First-principles data

formula & symmetry & case & theory & formation enthalpy [eV/atom] \\
\hline
CdHfO$_{3}$ & R32 & R3 order with 12% unlike pairs & DFT-PBEsol & -2.37 \\